Simulation summary

We ran DFT (r2SCAN) on a Zn atom (bonded to 4 O; 2.11 Å from the defect) at an O vacancy (charge +2; the missing O was bonded to 1 In, 1 Ga and 2 Zn; nearest metals Ga at 2.0 Å, Zn at 2.1 Å, Zn at 2.2 Å, In at 2.4 Å and Ga at 3.5 Å) in amorphous-phase InGaZnO4 (remark: such values missed their lab check; a learned potential made the glass) and found that its quadrupole coupling C_Q of ⁶⁷Zn is 23.8 MHz and its field-gradient asymmetry η is 0.65.